DFT results

K2CuVSe4 (space group Fddd), electrons by r²SCAN+SOC (remark: The undoped crystal's own electrons and holes change the coefficient by 10 μV/K or more up to 10¹⁹ per cm³ at 900 K, and the second set's often at heavier doping and lower temperature too. Those values hang on the gap, and on giving electrons and holes the same relaxation time. r2SCAN usually makes a gap too narrow. HSE06 gives these bands a gap of 1.89 eV) → thermopower at 600 K for a doping level of 1e+18 cm⁻³ -733 μV/K, thermopower at 600 K for a doping level of 1e+19 cm⁻³ -535 μV/K, thermopower at 600 K for a doping level of 1e+20 cm⁻³ -338 μV/K, thermopower at 600 K for a doping level of 1e+21 cm⁻³ -147 μV/K
Sr6Y2Al4O15 (space group C2), mobile holes (h⁺) by r²SCAN+SOC (remark: The holes are so heavy that they may hop rather than move in bands, which the calculation assumes) → thermopower at 600 K for a doping level of 1e+18 cm⁻³ 798 μV/K, thermopower at 600 K for a doping level of 1e+19 cm⁻³ 600 μV/K, thermopower at 600 K for a doping level of 1e+20 cm⁻³ 402 μV/K, thermopower at 600 K for a doping level of 1e+21 cm⁻³ 210 μV/K
BaCd2Ge2 (space group I4/mmm), electrons by r²SCAN+SOC (remark: The undoped crystal's own electrons and holes change the coefficient by 10 μV/K or more up to 10²¹ per cm³ at 300 K, up to 10²¹ at 600 K and up to 10²¹ at 900 K, and the second set's often at heavier doping and lower temperature too. Those values, of which some even have their sign reversed, hang on the overlap, and on giving electrons and holes the same relaxation time. r2SCAN can close a real gap) → thermopower at 600 K for a doping level of 1e+18 cm⁻³ -2 μV/K, thermopower at 600 K for a doping level of 1e+19 cm⁻³ -2 μV/K, thermopower at 600 K for a doping level of 1e+20 cm⁻³ -4 μV/K, thermopower at 600 K for a doping level of 1e+21 cm⁻³ -26 μV/K
KMgSb (space group P4/nmm), n-type carriers by r²SCAN+SOC → thermopower at 600 K for a doping level of 1e+18 cm⁻³ -482 μV/K, thermopower at 600 K for a doping level of 1e+19 cm⁻³ -289 μV/K, thermopower at 600 K for a doping level of 1e+20 cm⁻³ -136 μV/K, thermopower at 600 K for a doping level of 1e+21 cm⁻³ -89 μV/K
TbCu4In (space group F-43m), n-type carriers by HSE06 hybrid DFT → thermopower at 600 K for a doping level of 1e+18 cm⁻³ 18 μV/K, thermopower at 600 K for a doping level of 1e+19 cm⁻³ 10 μV/K, thermopower at 600 K for a doping level of 1e+20 cm⁻³ -46 μV/K
SrZrGeO5 (space group C2/c), electrons by HSE06+SOC → thermopower at 600 K for a doping level of 1e+18 cm⁻³ -500 μV/K, thermopower at 600 K for a doping level of 1e+19 cm⁻³ -305 μV/K, thermopower at 600 K for a doping level of 1e+20 cm⁻³ -130 μV/K
TiIrZnAl (space group F-43m), mobile holes (h⁺) by r²SCAN+SOC (remark: The undoped crystal's own electrons and holes change the coefficient by 10 μV/K or more up to 10¹⁹ per cm³ at 600 K and up to 10²⁰ at 900 K, and the second set's often at heavier doping and lower temperature too. Those values hang on the gap, and on giving electrons and holes the same relaxation time. HSE06 gives these bands a gap of 0.71 eV) → thermopower at 600 K for a doping level of 1e+18 cm⁻³ 125 μV/K, thermopower at 600 K for a doping level of 1e+19 cm⁻³ 313 μV/K, thermopower at 600 K for a doping level of 1e+20 cm⁻³ 335 μV/K, thermopower at 600 K for a doping level of 1e+21 cm⁻³ 179 μV/K
Sr3Ca3SnS8 (space group R-3m), n-type carriers by HSE06+SOC → thermopower at 600 K for a doping level of 1e+18 cm⁻³ -460 μV/K, thermopower at 600 K for a doping level of 1e+19 cm⁻³ -266 μV/K, thermopower at 600 K for a doping level of 1e+20 cm⁻³ -103 μV/K